Calculated properties

Within GFN1-xTB (tight binding), 3C-SiC (F-43m) is found to have a structural energy difference relative to the R3m form of -12.22 meV atom⁻¹.